DFT results

| crystal | symmetry | theory | result | measured |
|---|---|---|---|---|
| cubic ordered Mg0.25Zn0.75Te | P-43m | r2SCAN+rVV10 | calculated density 5.15 g/cm^3; signed distance to the hull of all other phases (positive above) 17 meV per atom; cohesive energy per atom 2.73 eV atom⁻¹ | - |
| orthorhombic SrCd3O4 | Cmmm | r2SCAN | calculated density 7.28 g/cm^3; signed distance to the hull of all other phases (positive above) 22 meV per atom; cohesive energy per atom 3.70 eV atom⁻¹ | - |
| triclinic ordered Ag2Te0.5S2.5 | P1 | r2SCAN+rVV10 | calculated density 5.61 g/cm^3; signed distance to the hull of all other phases (positive above) 84 meV per atom; cohesive energy per atom 3.05 eV atom⁻¹ | - |
| WTe4O5F20 | P-1 | r2SCAN+rVV10 | calculated density 4.28 g/cm^3; signed distance to the hull of all other phases (positive above) 26 meV per atom; cohesive energy per atom 3.79 eV atom⁻¹ | - |
| hexagonal HoGa3 | P6_3/mmc | r2SCAN | calculated density 8.29 g/cm^3; signed distance to the hull of all other phases (positive above) 11 meV per atom; density of states at the Fermi energy 0.27 per eV per atom | HoGa3 (δ, β-PuAl3 type, P63/mmc): density = 8.26 g/cm³ (X-ray diffraction) |
| Co3V2O8 | Cmce | r2SCAN | calculated density 4.79 g/cm^3; signed distance to the hull of all other phases (positive above) 1 meV per atom; cohesive energy per atom 5.51 eV atom⁻¹ | density = 4500 kg/m³ |
| monoclinic Pr2Ni5B4 | C2/m | r2SCAN | calculated density 7.49 g/cm^3; signed distance to the hull of all other phases (positive above) 0 meV per atom; density of states at the Fermi energy 0.47 per eV per atom | - |
| tetragonal HoMn2Ge2 | I4/mmm | r2SCAN | calculated density 7.81 g/cm^3; signed distance to the hull of all other phases (positive above) -64 meV per atom; density of states at the Fermi energy 0.50 per eV per atom | - |
| BaTi2O5 | C2 | r2SCAN | calculated density 5.09 g/cm^3; signed distance to the hull of all other phases (positive above) 5 meV per atom; cohesive energy per atom 6.58 eV atom⁻¹ | density = 5.2 g/cm³ (monoclinic, single crystal) |
| tetragonal Ta2CrB2 | P4/mbm | r2SCAN | calculated density 12.82 g/cm^3; signed distance to the hull of all other phases (positive above) -21 meV per atom; cohesive energy per atom 7.08 eV atom⁻¹; density of states at the Fermi energy 0.27 per eV per atom | - |
| tetragonal BaCu2Sb2 | P4/nmm | r2SCAN+rVV10 | calculated density 7.27 g/cm^3; signed distance to the hull of all other phases (positive above) -15 meV per atom; cohesive energy per atom 3.77 eV atom⁻¹; density of states at the Fermi energy 0.31 per eV per atom | - |
| monoclinic TiNb5C6 | C2/m | r2SCAN | calculated density 7.30 g/cm^3; signed distance to the hull of all other phases (positive above) -1 meV per atom; cohesive energy per atom 7.59 eV atom⁻¹; density of states at the Fermi energy 0.35 per eV per atom | - |
| triclinic FeZr11Sn4O32 | P1 | r2SCAN | calculated density 6.03 g/cm^3; signed distance to the hull of all other phases (positive above) 50 meV per atom; cohesive energy per atom 6.65 eV atom⁻¹ | - |
| AgZnAl2 | R3m | r2SCAN | calculated density 5.96 g/cm^3; signed distance to the hull of all other phases (positive above) 16 meV per atom; cohesive energy per atom 2.89 eV atom⁻¹; density of states at the Fermi energy 0.18 per eV per atom | - |
| orthorhombic Ca2AlF7 | Pnma | r2SCAN | calculated density 3.12 g/cm^3; signed distance to the hull of all other phases (positive above) 1 meV per atom; cohesive energy per atom 5.48 eV atom⁻¹ | - |
| rhombohedral Ca3CoScO6 | R-3c | r2SCAN | calculated density 4.20 g/cm^3; signed distance to the hull of all other phases (positive above) -13 meV per atom; cohesive energy per atom 5.89 eV atom⁻¹ | - |